Formula & System & Theory & Remark & Result \\
\hline
Zn(C$_{2}$H$_{5}$)(acac)/Pt(111) adsorption system & acac: acetylacetonate & r2SCAN+rVV10//rev-vdW-DF2 & the same calculation in rev-vdW-DF2 missed its lab check on binding energies; a bond is so stretched that an adsorbate may be little more than its pieces; a pose with a barely broken bond is lower; some starts fell apart, so it may be short-lived & adsorption free energy in the harmonic approximation at 200 °C and 10 Pa -1.68 eV; adsorption free energy in the harmonic approximation at 300 °C and 10 Pa -1.35 eV; adsorption free energy in the harmonic approximation at 400 °C and 10 Pa -1.03 eV \\
3C-GaP & diffusion of interstitial manganese, path: the lowest for long-range travel, charge +2 & DFT (PBEsol) & not checked against measurements & diffusion barrier 0.92 eV; activation volume for migration (positive when the barrier increases with pressure) 4.3 Å^3; slope of migration energy vs. tensile biaxial strain in the (001) plane -25 meV/%; min. dE_m/dε over orientations (uniaxial stress ∥ [110], tensile ε > 0) -19 meV/%; maximum strain derivative of the migration barrier over orientations, uniaxial stress along [110] (tensile strain positive) -6 meV/% \\
an extra Tl atom in amorphous Al2O3 & charge +1, mean over cells & DFT (r2SCAN) & a learned potential made the glass & Bader charge of Tl in the initial state of the migration 0.72 e; net magnetic moment (spin) before the hop 0.0 μB; nearest-neighbor distance of Tl in the initial state of migration 2.49 angstrom; host strain energy at the start of the migration path 0.68 eV \\
a 6-layer stack of WSe2 in AbA CaC AbA CaC AbA BcB stacking & sites lettered from the bottom, anions in capitals & DFT-LDA & not checked against measurements; the LDA lacks long-range dispersion & per-interface interlayer cohesive energy 12.43 meV/Å^2 \\
H/Si(111) & reaction GeCl4(g) + H* → GeCl3* + HCl(g) (exchange with a surface group; the two bonds swap partners) at a surface Si atom, 1.15 nm² slab cell & transition-state theory on HSE06-D3(BJ)//r2SCAN+rVV10 & not checked against measurements & log10 of the reaction rate per free site in s⁻¹ from the gas at 1 Torr and 400 °C -11.0; log10 of the reaction rate per free site in s⁻¹ from the gas at 1 Torr and 600 °C -7.8; log10 of the reaction rate per free site in s⁻¹ from the gas at 1 Torr and 800 °C -5.7; log10 of the reaction rate per free site in s⁻¹ from the gas at 1 Torr and 1000 °C -4.3; log₁₀ of the first-order rate constant for reaction from the adsorbed state, in s⁻¹, at 400 °C -2.9; log₁₀ of the first-order rate constant for reaction from the adsorbed state, in s⁻¹, at 600 °C 0.8 \\
saturated AlN(10$\bar{1}$0) with one Al–OH bond per topmost Al and one N–H bond per topmost N & band of the antisymmetric Al-N stretch of NH bonded to three Al (one mode per cell) at the reacting site before the step O-H* + HfCl4 → O-HfCl3* + HCl, lateral cell size 0.9 nm² & HSE06-D3(BJ) & not checked against measurements; this method's intensities are noisy here, and weak ones by twofold or more; less sure, as it couples to atoms that were held & IR intensity per cell with the field normal to the surface 0.6 km/mol \\
3C-SiC & magnesium incorporated on the silicon sublattice, total magnetization (μB): 2 for q = 0, 1 for q = -1 & DFT (r2SCAN) & such values missed their lab check & E$_{rel}$ (q = 0, from the q = -1 geometry) 0.19 eV; Huang-Rhys parameter for charge state 0, from the relaxed geometry of charge state -1 2.5; 1D effective phonon energy ħΩ, charge 0, 0/-1 CCD 56 meV; E$_{rel}$ (q = -1, from the q = 0 geometry) 0.22 eV; Huang-Rhys parameter for charge state -1, from the relaxed geometry of charge state 0 2.9; 1D effective phonon energy ħΩ, charge -1, 0/-1 CCD 63 meV \\
amorphous Ga-Zn oxide (Ga:Zn = 1:5) & Zn atom (bonded to 3 O and 1 H; to 4 O without the defect; 1.90 Å from the defect) at an O vacancy holding one H (charge +1; as H on metal; the missing O was bonded to 1 Ga and 3 Zn; nearest metals Zn at 1.7 Å, Zn at 2.1 Å, Zn at 2.2 Å, Ga at 3.0 Å and Zn at 3.4 Å) & LAK on r2SCAN geometries & such values missed their lab check; a learned potential made the glass & ⁶⁷Zn quadrupolar coupling constant C_Q 33.5 MHz \\